First-principles data

HSE06 run on MnFe2PtNi2 in P4mm, (110) surface, 7.4 Å film (remark: not the ground state) finished: work function φ = 4.52 eV
PBEsol run on BiInAu in P6_3mc, (11-20) facet, 9.0 Å thick (remark: doubtful) finished: work function φ = 3.95 eV
HISS run on Ti2C, (100) film, about 10 Å thick finished: work function φ = 2.46 eV
HSE06 run on Al2Y6C in Fm-3m, (111) facet, 22.1 Å thick finished: work function φ = 3.64 eV
HSE06 run on SrBa3, (001)-cut slab, parent-cubic {110} orientation, with a thickness of about 14 Å (remark: doubtful: this k-mesh is coarse for a metal) finished: work function φ = 2.36 eV
v2-sregTM run on GaNiY in Pnma, (010) facet, 8.5 Å thick finished: work function φ = 3.81 eV
r2SCAN run on GaCoRuGe in F-43m, (110) facet, 10.4 Å thick finished: work function φ = 4.81 eV
PBEsol run on Rh5Nb in Cmmm, (100) facet, 3.8 Å thick finished: work function φ = 4.89 eV
PBEsol run on Hg2Ba in Imma, (110) facet, 10.8 Å thick finished: work function φ = 2.95 eV
HSE12s run on Ga3RhSc2 in P6_3/mmc, (10-10) facet, 4.5 Å thick finished: work function φ = 3.55 eV
HSE06 run on Zn2Sr, (10-11)-cut slab, t ≈ 14 Å, outermost Sr atoms replaced with Ca finished: work function φ = 2.91 eV
HSE06 run on Sn6Rh4Ba in I-42m, (001) facet, 9.6 Å thick finished: work function φ = 4.33 eV
PBEsol run on SnIrSe in P2_1/c, (001) facet, 8.9 Å thick finished: work function φ = 4.75 eV
r2SCAN run on Ta2PtAl3 in P63/mmc, (10-10) surface, 8.9 Å film finished: work function φ = 4.06 eV
HSE06 run on WZrPdSe6, freestanding sheet (remark: doubtful) finished: work function φ = 5.75 eV
vdW-DF-cx run on W7Ni6 in R-3m, (10-11) surface, 12.2 Å film finished: work function φ = 4.20 eV